First-principles data

rhombohedral Sc2ZrWRu4 [R-3m, #166] | DFT-LDA | incompressibility 222 GPa
tetragonal LiAgIn2S4 [I-42m, #121] | r2SCAN+rVV10 | incompressibility 53 GPa
orthorhombic LiP3 [Pmn2_1, #31] | r2SCAN+rVV10 | incompressibility 30 GPa
Y2MgSe4 spinel | r²SCAN | incompressibility 56 GPa